{"compound": "H interstitial near the GeO2–Ge(001) interface", "system": "1.9 Å from interface 2 in a-GeO2, bonded to 1 O for q = +1 and to 1 Ge for q = -1", "method": "TASK", "remark": "one site in one model; shallow levels aren't counted; its rebonding leaves an atom further out short of a bond", "stable charge state at the Ge VBM [e]": 1, "thermodynamically stable charge state for EF at the Ge CBM [e]": -1}